Calculated properties

At the r2SCAN+rVV10 level, Fe<sub>3</sub>CoNi<sub>12</sub> intermetallic (space group P4/mmm) shows an average volume per atom of 11 Å^3/atom.
At the SevenNet-l3i5 (machine-learned potential) level, Ti4CdSb (space group P-6m2) shows a C<sub>44</sub> of 17.21 GPa, a VRH Poisson's ratio of 0.394, a longitudinal sound velocity v<sub>l</sub> (polycrystalline) of 4.891 km/s, an aggregate shear-wave velocity V<sub>S</sub> of 2.045 km/s and a Θ<sub>D</sub> (elastic) of 263.3 K.
At the DFT-PBEsol level, calcium nickel silicide (CaNi<sub>3</sub>Si<sub>2</sub>) (space group P6/mmm) shows an average volume per atom of 14 Å^3/atom.
At the PET-OMat-S (machine-learned potential) level, Au8Zn3 (space group C2/m) shows an incompressibility of 119 GPa.